Simulation summary

Mg3Al2Se6 (R3) | PET-OMAD-S (machine-learned potential) | softest optical mode frequency at q = 0 (negative if unstable) 52.48 cm^-1
Tl4Bi3Sb (I4/mmm) | DFT-HSE06 | softest optical mode frequency at q = 0 (negative if unstable) -87.09 cm^-1
Ti4IrAl5 (P4/mmm) | MACE-MPA-0 (machine-learned potential) | softest optical mode frequency at q = 0 (negative if unstable) 67.79 cm^-1
beta-brass (CuZn) (Pm-3m), +0.75% biaxial strain in the (111) plane | PET-OMAD-S (machine-learned potential) | softest optical mode frequency at q = 0 (negative if unstable) 195.8 cm^-1
Sb2AsTe (R-3m) | DFT-PBEsol | softest optical mode frequency at q = 0 (negative if unstable) 53.18 cm^-1
WAu8 (I4/mmm) | MACE-MPA-0 (machine-learned potential) (remark: doubtful: it relaxed to a cell whose proportions differ from the given one's by over 8%) | softest optical mode frequency at q = 0 (negative if unstable) 51.12 cm^-1
PtZn7Ni (Fmm2) | DFT-PBEsol | softest optical mode frequency at q = 0 (negative if unstable) 89.16 cm^-1
LaCu2O4 (I41/a) | MACE-MPA-0 (machine-learned potential) | softest optical mode frequency at q = 0 (negative if unstable) 125.8 cm^-1
Sc5Co4In (P4/mmm) | DFT-PBEsol | softest optical mode frequency at q = 0 (negative if unstable) 55.90 cm^-1
NbNi4 (I4/m) | SevenNet-0 (machine-learned potential) | softest optical mode frequency at q = 0 (negative if unstable) 151.1 cm^-1
MoRhCo (P21/m) | DFT-PBEsol | softest optical mode frequency at q = 0 (negative if unstable) 174.1 cm^-1
SrCaNI (P63mc) | PET-OMat-S (machine-learned potential) | softest optical mode frequency at q = 0 (negative if unstable) 44.83 cm^-1
Gd3Co2Zn (P4/mmm) | PET-OMat-S (machine-learned potential) | softest optical mode frequency at q = 0 (negative if unstable) 43.40 cm^-1
MnFe7 (Fm-3m) | SevenNet-l3i5 (machine-learned potential) | softest optical mode frequency at q = 0 (negative if unstable) -118.4 cm^-1
CdSnAsSb (Cc) | MACE-MPA-0 (machine-learned potential) | softest optical mode frequency at q = 0 (negative if unstable) 27.37 cm^-1
Ni6Cu5Al (Immm) | PET-OMat-S (machine-learned potential) | softest optical mode frequency at q = 0 (negative if unstable) 118.7 cm^-1
Zr3Pt4Ge4 (Immm) | PET-OMat-S (machine-learned potential) | softest optical mode frequency at q = 0 (negative if unstable) 34.14 cm^-1
Sc5Au3 (P4/mmm) | DFT-PBEsol | softest optical mode frequency at q = 0 (negative if unstable) 47.47 cm^-1
CaPb4Te5 (I4/m) | PET-OMat-S (machine-learned potential) | softest optical mode frequency at q = 0 (negative if unstable) 30.09 cm^-1
Nb2BiS6 (C2/m) | DFT-PBEsol | softest optical mode frequency at q = 0 (negative if unstable) -26.26 cm^-1
ZrNiSi (P-62m) | SG4 | softest optical mode frequency at q = 0 (negative if unstable) 124.0 cm^-1
BaYCu2Ge2 (P-3m1) | PET-OMat-S (machine-learned potential) | softest optical mode frequency at q = 0 (negative if unstable) 65.11 cm^-1
Pt2Al3 (P-3m1), +2.4% uniaxial strain along [0001], other dimensions held | DFT-r2SCAN | softest optical mode frequency at q = 0 (negative if unstable) 106.3 cm^-1
W16AgAu (C2/m) | EAM (force field) | softest optical mode frequency at q = 0 (negative if unstable) 88.97 cm^-1